DFT results

formula	symmetry	system	method	binding energy of the most weakly bound Li atom [eV]	deinsertion voltage for the most easily removed lithium atom [V]	effective volume of the most weakly bound Li atom [Å^3]	change in total magnetic moment of the cell on removing one Li atom [μ_B]
hexagonal Li2Sb	P-62m	element: Li	r2SCAN	1.40	1.40	6.2	0.00
hexagonal Li2Rh2PdZn	P-6m2	element: Li	r2SCAN	1.35	1.35	2.7	0.54
LiSbTeO6	P312	element: Li	vdW-DF-cx	6.05	6.05	-5.5	1